Computed values

DFT (r2SCAN) run on In-Zn-O in the amorphous phase (In:Zn at. ratio 1:3), Zn atom (bonded to 5 O; 3.73 Å from the defect) at interstitial H (charge -1; as H on metal; nearest metals Zn at 1.7 Å, Zn at 1.7 Å, Zn at 2.6 Å, Zn at 2.6 Å and Zn at 2.7 Å) (remark: not checked against measurements; a learned potential made the glass; usually not the lowest form at this charge; without the cell's charged background, about 0.2 eV higher per unit of positive charge; with the core hole its sign may differ) finished: Zn 1s binding energy shift in the initial-state approximation, relative to the Zn mean in the pristine film = -0.13 eV, initial-state ΔBE(Zn 1s) vs. the same atom without the defect = 0.02 eV